Simulation summary

Crystal, Space group, Case, Theory, Remark, Result
orthorhombic Hf₂NbAl, Cmcm, -, PET-OMAD-S (machine-learned potential), -, lowest optical phonon at the zone centre (negative if imaginary) 78.00 cm⁻¹
(010)-oriented triclinic Ba₂Se₃ surface, P1̄, thickness t = 14.7 Å, HISS, -, calculated band gap 2.64 eV
tetragonal LaRhPtAl₂, P4/nmm, "neutral point defect Va_{La}, 30 atoms per supercell", MS-B86bl, -, density of states within about 0.4 eV of the Fermi level 0.521 states/eV per atom
rhombohedral Nb₃N₂, R3̄c, -, optB88-vdW, -, density of states within about 0.4 eV of the Fermi level 0.461 states/eV per atom
HfIr6Si4, P-6m2, -, r2SCAN-L, -, density of states within about 0.4 eV of the Fermi level 0.386 states/eV per atom
Nb2MnPd, P4/mmm, "Cu substituting for Pd, 1 in 8", r2SCAN, -, substitution energy 1.08 eV
orthorhombic Al₂PAs, C222, "point defect Sn_{As} (site 2 of 2), sublattice concentration 1/18", Hartree-Fock, doubtful, net spin moment of the cell 1 μB; largest spin moment on one atom 0.208 μB
NbCoGe, Pnma, "(001) surface, 10.6 Å film", HSE03, -, calculated band gap 0.00 eV